First-principles data

Task: estimate the r²SCAN result for AcAlN2 (Pmmn, No. 59).
Answer: enthalpy of formation -1.38 eV atom⁻¹

Task: estimate the r²SCAN result for a thenardite-type silver sulphate(111) slab.
Answer: ionization potential 5.71 eV

Q: What does r²SCAN give for CaCu4S3 (R-3m, No. 166)?
A: The crystal density is 5.08 g/cc, the energy relative to competing phases is 48 meV per atom and the energy of cohesion is 4.04 eV atom⁻¹.

Task: estimate the GGA-PBEsol result for V3C2 (Cmcm, No. 63).
Answer: elastic shear modulus 178 GPa and elastic modulus 444 GPa

Task: estimate the r²SCAN result for a Hf2ZrSi2(310) slab (P4/mbm, No. 127).
Answer: E_vac − EF 3.90 eV

Task: estimate the r2SCAN+rVV10 result for Sn2Se3S (C2, No. 5).
Answer: cell volume per atom 29.8 Å^3/atom

Task: estimate the r²SCAN result for Ra2HfTiO6 (Fm-3m, No. 225).
Answer: enthalpy of formation -3.42 eV atom⁻¹

Q: What does r²SCAN give for Y2CoIn (Cmcm)?
A: The cell volume per atom is 24.1 Å^3/atom.

Q: What does r²SCAN give for Co5Pt4 (I4/mmm, No. 139)?
A: The enthalpy of formation is -0.11 eV atom⁻¹.

Q: What does HSE give for LiTlMg2Zn4S8 (P-42m, No. 111)?
A: The bandgap calculated with spin–orbit coupling (SOC) is 2.70 eV.

Q: What does r²SCAN give for a NaYPt6Ag2B2(0001) slab (P6/mmm, No. 191)?
A: The E_vac − EF is 3.50 eV.

Task: estimate the DD-r2SCANH with spin-orbit coupling result for BaYCuSe3 (P21/m).
Answer: Eg^dir − Eg (DD-r2SCANH) 0.00 eV

Q: What does r2SCAN+rVV10 give for Ga2P2HCl (Pmn2_1, No. 31)?
A: The incompressibility is 35 GPa.

Q: What does GGA-PBEsol give for CsBa6Ru3Os2O18 (P-3m1, No. 164)?
A: The incompressibility is 71 GPa.

Q: What does r²SCAN give for a hafnium germanate(110) slab (P2_1/c, No. 14) (remark: perhaps lowered by a distortion)?
A: The surface energy σ is 0.68 J/m2.

Q: What does G0W0 with spin-orbit coupling give for Hg4Zn3BeSe8 (P222_1, No. 17)?
A: The theoretical band gap Eg is 1.24 eV.

Q: What does RPBE give for an In34GaBi33O(001) slab (P1, No. 1)?
A: The RPBE adsorption energy of H is 0.04 eV, the DFT-RPBE OH adsorption energy is -0.36 eV and the RPBE adsorption energy of H relative to that of OH is 0.40 eV.

Task: estimate the r²SCAN result for NiCu2Au5 (P4/mmm).
Answer: elastic shear modulus 35 GPa and elastic modulus 98 GPa

Q: What does r²SCAN give for PrFeB4 (Pbam, No. 55)?
A: The enthalpy of formation is -0.40 eV atom⁻¹.

Q: What does r2SCAN+rVV10 give for Li7Ag2As3 (P6_3/mcm, No. 193)?
A: The enthalpy of formation is -0.62 eV atom⁻¹.

Q: What does r²SCAN give for Ti8GeSi7 (P-1, No. 2)?
A: The crystal density is 4.55 g/cc, the energy relative to competing phases is 8 meV per atom, the energy of cohesion is 5.40 eV atom⁻¹ and the DOS at EF is 0.24 per eV per atom.

Q: What does r2SCAN+rVV10 give for Sc5GeNb18S36 (P312, No. 149)?
A: The elastic shear modulus is 63 GPa and the elastic modulus is 154 GPa.

Task: estimate the r2SCAN+rVV10 result for K2Sn2O3 (Pmna).
Answer: incompressibility 34 GPa

Task: estimate the r²SCAN result for a Ni2PtGa3(012) slab (P2_12_12_1, No. 19) (non-spin-polarized).
Answer: surface energy σ 1.54 J/m2